Simulation summary

With DFT-PBEsol, we obtain for the band of the symmetric Mo-O stretch of O bonded to La and Mo (one mode per cell) at the reacting site after the step MoO2Cl2 → MoO2Cl* + Cl* on pristine hexagonal La2O3(0001) (A_cell = 1.2 nm²) (remark: the product may have lower forms) a mean length of the bonds involved in the stretch of 1.769 Å. Calculations on the band of the symmetric Mo-F stretch of F bonded to Mo (one mode per cell) at the reacting site after the step O-MoF5* + H2O → O-MoF4(OH)* + HF (earlier: MoF6 binds at O-H and loses F as HF) on hydroxylated α-Al2O3(0001), with 15.3 bridging OH per nm² (1.4 nm² cell) with DFT-PBEsol (remark: the product may have lower forms) yield a mean length of the bonds involved in the stretch of 1.895 Å. Calculations on the band of the symmetric C-H stretch of CH2 bonded to C and Ir (one mode per cell) at the reacting site after the step Ru(EtCp)2 → C14H17Ru* + H* (Ru(EtCp)2 dissociates at a C-H bond of an ethyl's CH3) on Ir(111), with a quarter layer of O in fcc hollows (2×2) (1.0 nm² cell) with r2SCAN+rVV10 (remark: the product may have lower forms) yield a mean length of the bonds involved in the stretch of 1.095 Å and a longitudinal Cartesian force constant between the bonded atoms of 29.4 eV/Å². With r2SCAN+rVV10, we obtain for the band of the symmetric C-H stretch of CH3 bonded to N (6 modes per cell) at the reacting site after the step C-H* + Hf(NMe2)4 → C-Hf(NMe2)3* + HNMe2 on diamond C(111):H surface (one H per top-layer C) (A_cell = 0.9 nm²) (remark: the product may have lower forms) a mean length of the bonds involved in the stretch of 1.102 Å and a longitudinal Cartesian force constant between the bonded atoms of 27.0 eV/Å². With DFT-PBEsol, we obtain for the band of the antisymmetric Si-C stretch of CH3 bonded to Si (mixed with the rock of CH3 bonded to Si; one mode per cell) at the reacting site after the step O-H* + SiMe3(NMe2) → O-SiMe3* + HNMe2 on hydroxylated monoclinic ZrO2(001), with 7.5 bridging OH per nm² (1.1 nm² cell) (remark: the product may have lower forms) a mean length of the bonds involved in the stretch of 1.871 Å. With rev-vdW-DF2, we obtain for the band of the symmetric N-H stretch of weakly hydrogen-bonded NH2 bonded to Si (2 modes per cell) at the reacting site after the step N-H* + HfI4 → N-HfI3* + HI on β-Si3N4(0001) (NH2: 6.0 nm⁻², NH: 6.0 nm⁻²) (A_cell = 1.5 nm²) (remark: the product may have lower forms) a mean length of the bonds involved in the stretch of 1.024 Å. Calculations on the band of the symmetric Ru-Al stretch of Al bonded to C, O and three Ru (mixed with the skeletal bend at Al bonded to C, O and three Ru; motion of the slab's own bonds; one mode per cell) at the reacting site after the step AlMe2(OiPr) → AlMe(OiPr)* + Me* on pristine Ru(0001) (A_cell = 1.0 nm²) with rev-vdW-DF2 (remark: the product may have lower forms) yield a mean length of the bonds involved in the stretch of 2.584 Å. With rev-vdW-DF2, we obtain for the band of the Si-O stretch of O bonded to Hf and Si (mixed with the symmetric Hf-O stretch of O bonded to Hf and Si; motion of the slab's own bonds; the higher in wavenumber of 2 such; one mode per cell) at the reacting site before the step (O)2HfCl2* + H2O → (O)2HfCl(OH)* + HCl (earlier: HfCl4 binds at O-H and loses Cl as HCl, then the grafted group loses Cl as HCl to another O-H) on amorphous SiO2 with 4.1 OH per nm² (1.5 nm² cell) (remark: one small patch, and a learned potential made the glass) a mean length of the bonds involved in the stretch of 1.609 Å. Calculations on the band of the Si-N stretch of N bonded to three Al and Si (mixed with the symmetric Al-N stretch of N bonded to three Al and Si; skeletal bend at Al bonded to four N; one mode per cell) at the reacting site after the step SiMe3(NMe2) → SiMe3* + NMe2* on clean AlN(10-10) slab (A_cell = 0.9 nm²) with rev-vdW-DF2 (remark: the product may have lower forms) yield a mean length of the bonds involved in the stretch of 1.790 Å. With DFT-PBEsol, we obtain for the band of the Ga-N stretch of N bonded to two C and Ga (mixed with the skeletal bend at N bonded to two C and Ga; the higher in wavenumber of 2 such; one mode per cell) at the reacting site after the step SiMe3(NMe2) → SiMe3* + NMe2* on clean GaAs(110) slab (A_cell = 1.4 nm²) (remark: the product may have lower forms) a mean length of the bonds involved in the stretch of 1.869 Å. Calculations on the band of the Si-H stretch of SiH bonded to three Si (one mode per cell) at the reacting site after the step BH3(g) → BH2* + H* (at neighbouring atoms of two dimers in one row (bare Si and bare Si)) on (2×1) Si(001) with H termination everywhere else (A_cell = 2.4 nm²) with rev-vdW-DF2 (remark: the product may have lower forms) yield a mean length of the bonds involved in the stretch of 1.499 Å. With r2SCAN+rVV10, we obtain for the band of the O-H stretch of weakly hydrogen-bonded OH bonded to Ti (2 modes per cell) on hydroxylated anatase TiO2(001), with 4.7 terminal OH per nm² (A_cell = 1.3 nm²) (remark: the real surface's full reconstruction is left out) a mean length of the bonds involved in the stretch of 0.976 Å, a longitudinal Cartesian force constant between the bonded atoms of 44.2 eV/Å² and a H···O H-bond distance of 2.23 Å.